Calculated properties

Q: What does r2SCAN+rVV10 give for a freestanding (001)-oriented antipolar Pbca Hf0.5Zr0.5O2 thin film with a thickness of 6 cation layers (indexed with a = 10.0 Å, b = 5.2 Å, c = 5.1 Å, alternating Hf/Zr layers, coverage of 2 HF per 53 Å² surface cell on each side) (remark: not checked against measurements)?
A: The effective coordination number in cation layer 1 (counted from the surface, mean of both faces) is 5.6, the effective coordination number in cation layer 2 (counted from the surface, mean of both faces) is 6.8 and the effective coordination number in cation layer 3 (counted from the surface, mean of both faces) is 6.8.

Q: What does RPBE on r2SCAN geometries give for Sb on Ta's site in amorphous Ta4N (mean over sites) (remark: not checked against measurements; a learned potential made the glass; other atoms move most in some hops; only 2 sites gave a value; sites were chosen for an easy hop of the host's atom)?
A: The barrier to hop into a neighbouring Ta vacancy is 1.39 eV.

Task: estimate the HSE06 hybrid DFT result for titanium on the magnesium site in normal spinel magnesium aluminate (remark: this method missed its lab check on levels).
Answer: zero phonon line (hole capture at charge +1) 3.59 eV, relaxation energy (hole capture at charge +1) 1.46 eV, mean phonon energy (hole capture at charge +1) 87 meV, lower bound on the Huang Rhys factor (hole capture at charge +1) 16.9, classical barrier to nonradiative capture (hole capture at charge +1) 0.77 eV and emission peak if radiative (hole capture at charge +1) 2.13 eV

Q: What does PBE0-D3(BJ)//ωB97X-D3(BJ) give for gaseous W(OH) (name: hydroxotungsten) (remark: not checked against measurements; a ground state's spin is unsure; this method's vertical and adiabatic electronic energies are in an impossible order, so at least one is poor)?
A: The adiabatic electron affinity is 0.93 eV.

Q: What does PBE0-D3(BJ) on r2SCAN+rVV10 geometries give for the reaction Nb-O + NH3 → Nb-NH2 + H-O of one molecule with one Nb-O bond in amorphous-phase Nb2O5 (site selected for a low-lying product state, Nb–O distance 1.86 Å, first shell of 5 O for the attacked Nb and 2 Nb for the leaving O, Nb–O–Nb = 110°) (remark: barely checked against measurements; a learned potential made the glass; other bonds change too; probably about 0.2 eV too low, to judge by coupled cluster on molecules; the search is unsure in glasses with a metal; the attacked bond doesn't fully break)?
A: The activation barrier (from the molecule's lowest state beside the bond) is 1.15 eV.

Task: estimate the HSE06 ΔSCF on r2SCAN+rVV10 geometries result for a surface Si atom (bonded to 3 C, and to C of the adsorbate; 0.1 Å below the adsorbate-free surface's top heavy atom) beside intact adsorbed acetylacetone (enol) on clean 4H-SiC(11-20) surface (areal coverage of 0.93 per square nanometer) (remark: at best metastable, as a reacted form is lower).
Answer: core-level Si 2p3/2 binding energy (from the vacuum level of the adsorbate-free surface, calibrated to one measured line) 105.17 eV and core-level Si 2p3/2 binding-energy shift (relative to the substrate's own line) -0.39 eV

Q: What does HSE06 at r2SCAN's lattice give for B on Al's site next to a vacancy of N in wurtzite AlN [P63mc] (charge +1, Cs symmetry, local vibrational mode: the 2nd highest of 2) (remark: may lie within the host's longitudinal optical band)?
A: The harmonic wavenumber is 973 cm-1.

Q: What does rev-vdW-DF2 give for the reaction SiBr3I* → SiBr3* + I* on Si/Ti-terminated C54-TiSi2(131) (axes a < b < c) (remark: not checked against measurements; an adsorbate has partly split)?
A: The reaction energy (each species adsorbed separately) is -1.40 eV.

Q: What does optB88-vdW//rev-vdW-DF2 give for SiH(CH3)3 on acac-precovered Mo(110) (2.3 acac/nm²) (1.75 nm² cell, acac: acetylacetonate) (remark: the same calculation in rev-vdW-DF2 missed its lab check on clean surfaces; an adsorbed state may be short-lived; it may split as it lands; the layer has a lower arrangement that the search missed; the clean surface's cell may differ in width)?
A: The change in adsorption energy from the clean surface (positive if weaker) is -0.11 eV.

Task: estimate the r2SCAN meta-GGA result for nickel disilicide [Fm-3m, no. 225] (fluorite lattice, pulled along [111], free to deform laterally and in shear) (remark: past the first instability in r2SCAN).
Answer: strain energy (at 27.5% tensile strain) 351.5 meV/atom, strain energy (at 30% tensile strain) 399.7 meV/atom and strain energy (at 32.5% tensile strain) 446.5 meV/atom

Task: estimate the TASK on r2SCAN geometries result for 4H-SiC (P63mc) with a substitutional Se concentration of 1.3×10²¹/cm³ (2.78% of Si lattice sites) (neutral dopant in a periodic supercell, quasi-cubic site with 4 C neighbors, undoped r2SCAN lattice parameters, 3m site symmetry, without SOC) (remark: not checked against measurements; another form is close in energy, and other methods may prefer it; one dopant per cell can't show mixed charge states).
Answer: number of free carriers per dopant in the host's bands 0.00

Q: What does r2SCAN+rVV10 give for regular Si-O bond near the a-Y2O3/a-SiO2 interface (0.7 Å into the amorphous SiO2 from interface 1, total charge 0, reaction: Si-O + H2 → Si-H + H-O) (remark: one path at one site in one model; may include a change elsewhere in the stack; not checked against measurements)?
A: The energy of the initial state relative to the neutral site alone and H2 in the gas is 0.28 eV, the energy of the transition state relative to the neutral site alone and H2 in the gas is 1.59 eV and the energy of the final state relative to the neutral site alone and H2 in the gas is 0.20 eV.

Task: estimate the RPBE result for niobium nitride [Fm-3m, no. 225] (uniaxial tension along [111] superimposed on a constant hydrostatic tensile stress of 2 GPa, other stress components relaxed, stress and strain relative to the hydrostatic state) (remark: in r2SCAN the structure is unstable, or nearly so, even before it's strained).
Answer: true tensile stress (at 30% tensile strain) 63.5 GPa, true tensile stress (at 32.5% tensile strain) 68.7 GPa, true tensile stress (at 35% tensile strain) 73.5 GPa, true tensile stress (at 37.5% tensile strain) 77.7 GPa, true tensile stress (at 40% tensile strain) 81.2 GPa and true tensile stress (at 42.5% tensile strain) 83.9 GPa

Q: What does RPBE//r2SCAN+rVV10 give for the reaction TiCl4 → TiCl3* + Cl* (dissociative adsorption) on bare Re(0001) facet (lateral cell area of 1.05 nm²) (remark: not checked against measurements; other bonds change too)?
A: The reaction energy (from the separated reactants to the product) is -0.59 eV.

Task: estimate the ωB97M-V/SMD//B3LYP-D4 result for the reaction of Si(OH)F2-OH with the H2F3⁻ ion in water that breaks the Si-O bond (3 extra explicit H2O, [etchant] = 1 M, associative pathway) (remark: this method missed its lab check).
Answer: Gibbs energy barrier at 25 °C (largest rise from the reactants or any minimum reached first) 27.5 kJ/mol, log10 of the Eyring rate per bond in s⁻¹ (25 °C, 1 mol/L of etchant) 8.0 and log10 of the second-order Eyring rate constant per bond in L mol⁻¹ s⁻¹ (25 °C, dilute limit) 8.0

Task: estimate the DFT (PBEsol) result for a (111) superlattice composed of the perovskites SrTiO3 and BaZrO3 (repeated bilayers of 2 and 2 cation planes, free of stress, P1 symmetry, pseudocubic axes a, b, c from shortest to longest) (remark: the same calculation in r2SCAN+rVV10 missed its lab check; functionals disagree on how polar it is; the cell is polar, so this may be a frozen ferroelectric's response; omits the quantum motion that keeps real SrTiO3 non-polar).
Answer: soft-mode frequency along a 32 cm-1, soft-mode frequency along b 36 cm-1, soft-mode frequency along c 32 cm-1, soft-mode share of the ionic permittivity along a 0.27, soft-mode share of the ionic permittivity along b 0.37 and soft-mode share of the ionic permittivity along c 0.32